Task: estimate the SG4 result for In5AlAs4Sb2 (Pm).
Answer: formation energy -0.10 eV/atom

Q: What does DFT-HSE06 give for the neutral point defect V_Zn (8-fold site) in Sr2Zn6Sn3 (P31m, No. 157) (33-atom cell)?
A: The density of states within about 0.4 eV of the Fermi level is 0.270 states/eV per atom.

Q: What does PET-OMat-S (machine-learned potential) give for Zr3Pd5 (P4/mmm, No. 123)?
A: The volume is 17.8 Å³/atom.

Q: What does DFT-PBEsol give for the point defect Sn_Hf in Ti3HfCN3 (Pm-3m, No. 221) (1 in 4)?
A: The substitution energy is 6.32 eV.

Q: What does HSE06+D3(BJ) give for Ti2PS2 (R-3m, No. 166)?
A: The density of states within about 0.4 eV of the Fermi level is 0.333 states/eV per atom.

Task: estimate the HSEsol result for a (110)-oriented film of Hf4C3N (about 11 Å thick ({100} on the underlying cubic axes), with O for the outermost C).
Answer: work function 2.71 eV

Task: estimate the MACE-MPA-0 (machine-learned potential) result for La2Co2GeSi (P4mm, No. 99).
Answer: shear modulus (Hill average) 32.28 GPa, Young's modulus (Hill average) 79.96 GPa, elastic constant C11 127.9 GPa, elastic constant C12 29.78 GPa, elastic constant C13 27.97 GPa and elastic constant C33 60.49 GPa

Task: estimate the r²SCAN+D4 result for delafossite CuGaO2 (R-3m).
Answer: formation energy -1.54 eV/atom

Q: What does DFT-PBEsol give for NaAgZnCdIn2S6 (Pm)?
A: The longitudinal speed of sound in a polycrystal is 4.185 km/s, the transverse speed of sound in a polycrystal is 1.882 km/s and the elastic Debye temperature is 219.2 K.

Task: estimate the r²SCAN+D3(BJ) result for Rb4SSe (P4/mmm, No. 123).
Answer: mean electron effective mass 0.34 m_e

Task: estimate the EAM (force field) result for TaTi2Mo5 (P42/mmc, No. 131).
Answer: bulk modulus 209 GPa

Task: estimate the DFT-r2SCAN result for a neutral Se-on-Cl antisite in EuSeO3Cl (Pnma) (24-atom cell).
Answer: density of states within about 0.4 eV of the Fermi level 0.366 states/eV per atom, spin polarisation near the Fermi level 97.10 %, net spin moment of the cell 23 μB and largest spin moment on one atom 6.111 μB

Q: What does SCAN give for Li5SbO5 (C2/m, No. 12)?
A: The theoretical band gap is 3.82 eV.

Q: What does DFT-PBEsol give for the (10-10) surface of Be3ZnCd2Se3Te3 (P31m, No. 157) (18.3 Å film)?
A: The electron affinity is 3.82 eV.

Q: What does DFT-r2SCAN give for the neutral point defect V_S (site 6 of 7) in a sheet of Nb2Mo3S7Se3 (30-atom cell) (remark: doubtful)?
A: The work function is 6.05 eV.

Q: What does DFT-r2SCAN give for the (11-20) surface of ZnSnSbBi (R3m, No. 160) (9.1 Å film)?
A: The surface energy is 0.43 J/m2.

Q: What does DFT-r2SCAN give for the neutral point defect As_Sb (next to 4 In) in In5Al2As4Sb3 (Cm, No. 8) (28-atom cell)?
A: The mean outward shift of the defect site's first shell of neighbours is -0.132 Å and the largest shift of a host atom is 0.153 Å.

Task: estimate the DFT (LDA) result for the (11-20) surface of CaAlSiH (P3m1, No. 156) (8.2 Å film) (remark: doubtful: it includes the strain energy of another functional's geometry).
Answer: surface energy 1.11 J/m2

Task: estimate the optPBE-vdW result for a (110)-oriented film of WTiO4 (about 7 Å thick ({100} on the underlying tetragonal axes), with Te for the outermost O).
Answer: work function 4.71 eV

Task: estimate the PET-MAD-S 1.6 (machine-learned potential) result for NaLi2WO3F3 (R3, No. 146).
Answer: volume 11.2 Å³/atom

Q: What does DFT-PBEsol give for Pt2Pd2Ni5 (C2/m, No. 12) (remark: without LO-TO splitting)?
A: The highest zone-center phonon frequency is 256 cm-1.

Task: estimate the MACE-MPA-0 (machine-learned potential) result for LaScAl2O6 (P4/mmm, No. 123).
Answer: volume 10.4 Å³/atom

Q: What does DFT-PBEsol give for the neutral point defect V_Th in RaThN2 (P63/mmc, No. 194) (32-atom cell) (remark: doubtful: the moment doesn't fit the electron count, so bands are partly filled on this k-mesh)?
A: The net spin moment of the cell is 3.731 μB and the largest spin moment on one atom is 0.382 μB.

Q: What does DFT-r2SCAN give for the neutral point defect C_i in Hf2TaNbC4 (R-3m, No. 166) (32-atom cell)?
A: The largest shift of a host atom is 0.291 Å.